First-principles data

At the PBEsol level, In4Pd5Zr(110) [P4/mmm, no. 123] (9.4 Å thick film) shows a work function of 4.39 eV.
At the PBEsol level, Na2K3RbAs2(11-20) [P3m1, no. 156] (8.0 Å thick film) (remark: doubtful) shows a work function of 2.69 eV.
At the HSE03 level, CrSc2C2(001) [C2/m, no. 12] (16.5 Å thick film) shows a work function of 3.19 eV.
According to HISS, CoMoP(100) [Pnma, no. 62] (8.6 Å thick film) has a work function of 5.07 eV.
According to r²SCAN+D3(BJ), ZrYP2(10-10) [R-3m, no. 166] (5.5 Å thick film) has a work function of 3.81 eV.
According to LDA, InRh3Mg2(101) [P4/mmm, no. 123] (11.9 Å thick film) has a work function of 4.12 eV.
At the PBEsol level, Al3In2PdY3(10-10) [P-62m, no. 189] (6.2 Å thick film) shows a work function of 3.47 eV.
At the PBEsol level, BiIn2Ni2(11-20) [P3m1, no. 156] (4.4 Å thick film) shows a work function of 4.17 eV.
At the vdW-DF2 level, PtLa2Se(11-20) [P63/mmc, no. 194] (8.2 Å thick film) shows a work function of 3.46 eV.
At the PBEsol level, Au3Sb2(010) [Ibam, no. 72] (22.7 Å thick film) shows a work function of 4.64 eV.
According to HSE06, CrWTa4(110) [P4/mmm, no. 123] (4.5 Å thick film) has a work function of 4.69 eV.
According to PBEsol, the (110) surface of TaCoCuAl [F-43m] (10.5 Å film) has a work function of 4.77 eV.